| Formula | Symmetry | System | Method | Remark | Result | observed |
|---|---|---|---|---|---|---|
| Heusler Co2MnGa | Fm-3m | - | GGA-PBE | - | density of states within about 0.2 eV of the Fermi level 0.589 states/eV per atom; mean Fermi velocity 2.017 10⁵ m/s; spin polarisation near the Fermi level 68.17 %; largest spin moment on one atom 2.740 μB | ordered moment = 3 μB (L21, for Mn) |
| WReO6 (tungsten rhenium oxide) | P4/mmm | [001]–[100] shear strain: +3.6% | rev-vdW-DF2 | - | density of states within about 0.2 eV of the Fermi level 0.163 states/eV per atom; energy relative to the unstrained cell 3.760 meV/atom; shear stress 2.492 GPa | - |
| HfTi4N5 | Immm | - | RPBE | - | density of states within about 0.2 eV of the Fermi level 0.421 states/eV per atom | - |
| Sn2RuTaO6 (tin ruthenium tantalum oxide) | Fm-3m | - | GGA-PBEsol | - | density of states within about 0.2 eV of the Fermi level 0.351 states/eV per atom; spin polarisation near the Fermi level -47.93 %; largest spin moment on one atom 0.648 μB | - |
| CdMn3Te4 | P-3m1 | - | r²SCAN | not the ground state | density of states within about 0.2 eV of the Fermi level 0.390 states/eV per atom; spin polarisation near the Fermi level 21.35 %; largest spin moment on one atom 4.344 μB | - |
| CoPt3SiGe3 | Pm | on the lattice of CoNi3SiGe3 | GGA-PBEsol | - | density of states within about 0.2 eV of the Fermi level 0.235 states/eV per atom | - |
| TaWSe4 (tantalum tungsten selenide) | P-6m2 | - | revTPSS | - | density of states within about 0.2 eV of the Fermi level 0.414 states/eV per atom | - |
| WNbSe3Te | P3m1 | +3% biaxial strain in (0001), no Poisson relaxation | r2SCAN+rVV10 | - | density of states within about 0.2 eV of the Fermi level 0.516 states/eV per atom | - |
| TaP (tantalum monophosphide) | P-6m2 | at the lattice parameters of MoP | r²SCAN | - | density of states within about 0.2 eV of the Fermi level 0.146 states/eV per atom | - |
| CsCl-type YZn | - | - | GGA-PBE | - | density of states within about 0.2 eV of the Fermi level 1.135 states/eV per atom; mean Fermi velocity 3.038 10⁵ m/s | - |
| NbTaS2Se2 | P3m1 | +3% biaxial strain in (0001), no Poisson relaxation | r²SCAN | - | density of states within about 0.2 eV of the Fermi level 0.849 states/eV per atom | - |
| TaNbWC3 (tantalum niobium tungsten carbide) | Imm2 | - | GGA-PBE | - | density of states within about 0.2 eV of the Fermi level 0.391 states/eV per atom | - |
| YNi2Si2 (yttrium nickel silicide) | I4/mmm | under 2 GPa | PW91 | - | density of states within about 0.2 eV of the Fermi level 0.619 states/eV per atom | - |
| Ti2GaSeS2 | C2 | [010] axis strained uniaxially by +1.2% | GGA-PBEsol | - | density of states within about 0.2 eV of the Fermi level 0.654 states/eV per atom; energy relative to the unstrained cell 0.634 meV/atom; uniaxial stress, positive in tension 1.074 GPa | - |
| InGa | R-3m | - | GGA-PBE | doubtful | density of states within about 0.2 eV of the Fermi level 0.382 states/eV per atom; mean Fermi velocity 13.46 10⁵ m/s | - |
| LiMoN2 (lithium molybdenum nitride) | R3m | +1% biaxial strain parallel to (10-10) | GGA-PBE | - | density of states within about 0.2 eV of the Fermi level 0.642 states/eV per atom; mean Fermi velocity 2.909 10⁵ m/s; energy relative to the unstrained cell 1.755 meV/atom; mean in-plane stress, positive in tension 3.084 GPa | - |
| Sn2WCrS8 | - | sheet, +4.5% biaxial strain in its plane | GGA-PBEsol | doubtful: the average over energy may be far from the value at the Fermi level itself, and can even change the other way | density of states within about 0.2 eV of the Fermi level 0.408 states/eV per atom | - |
| GeSi4C4Sn | P3m1 | - | GGA-PBEsol | - | density of states within about 0.2 eV of the Fermi level 0.165 states/eV per atom | - |
| AuTe2Cl | Cmcm | +1% strain along [100], no Poisson relaxation | PBE+D3(BJ) | doubtful | density of states within about 0.2 eV of the Fermi level 0.124 states/eV per atom | - |
| potarite (PdHg) | P4/mmm | - | r²SCAN | - | density of states within about 0.2 eV of the Fermi level 0.261 states/eV per atom; mean Fermi velocity 10.04 10⁵ m/s | - |
| β1-PdZn | - | [001] axis strained uniaxially by +1.6% | GGA-PBEsol | - | density of states within about 0.2 eV of the Fermi level 0.210 states/eV per atom; mean Fermi velocity 11.59 10⁵ m/s; energy relative to the unstrained cell 0.716 meV/atom; uniaxial stress, positive in tension 1.375 GPa | - |
| intermetallic Nb3Pb | Pm-3m | - | LDA | doubtful: the k-mesh, or the interpolation on it, may be too coarse | density of states within about 0.2 eV of the Fermi level 0.975 states/eV per atom; mean Fermi velocity 3.411 10⁵ m/s | - |
| Hf2CO | R-3m | - | GGA-PBEsol | - | density of states within about 0.2 eV of the Fermi level 0.265 states/eV per atom; mean Fermi velocity 7.230 10⁵ m/s | - |
| intermetallic W3Mo4 | Fmmm | +1.6% biaxial strain parallel to (001) | revTPSS | - | density of states within about 0.2 eV of the Fermi level 0.552 states/eV per atom | - |
| YNbSe6 (yttrium niobium selenide) | - | sheet | GGA-PBE | - | density of states within about 0.2 eV of the Fermi level 0.345 states/eV per atom | - |
| intermetallic GaAl2 | I4/mmm | [100] axis strained uniaxially by +1.6% | GGA-PBEsol | doubtful: the k-mesh, or the interpolation on it, may be too coarse | density of states within about 0.2 eV of the Fermi level 0.356 states/eV per atom; mean Fermi velocity 13.22 10⁵ m/s; energy relative to the unstrained cell 1.243 meV/atom; uniaxial stress, positive in tension 1.847 GPa | - |
| KScNb2O6 (potassium scandium niobium oxide) | Amm2 | at the lattice parameters of KScTi2O6 | GGA-PBEsol | - | density of states within about 0.2 eV of the Fermi level 0.311 states/eV per atom | - |
| Si3C2Ge | Imm2 | -1.6% uniaxial strain along [100] | LDA | - | density of states within about 0.2 eV of the Fermi level 0.132 states/eV per atom | - |
| TiTaSi2 (titanium tantalum silicide) | Pmm2 | - | AM05 | - | density of states within about 0.2 eV of the Fermi level 0.546 states/eV per atom; mean Fermi velocity 4.992 10⁵ m/s | - |
| SrFe2ZrO6 (strontium iron zirconium oxide) | P4/mmm | under 9 GPa | LDA | - | density of states within about 0.2 eV of the Fermi level 0.564 states/eV per atom; spin polarisation near the Fermi level -63.97 %; largest spin moment on one atom 1.196 μB | - |
| LiCd | Fd-3m | on the lattice of LiAl | GGA-PBE | - | density of states within about 0.2 eV of the Fermi level 0.292 states/eV per atom; mean Fermi velocity 11.11 10⁵ m/s | - |
| WGe2 (tungsten digermanide) | I4/mmm | -0.5% biaxial strain parallel to (100) | GGA-PBEsol | - | density of states within about 0.2 eV of the Fermi level 0.271 states/eV per atom; mean Fermi velocity 4.671 10⁵ m/s; energy relative to the unstrained cell 0.980 meV/atom; mean in-plane stress, positive in tension -1.963 GPa | - |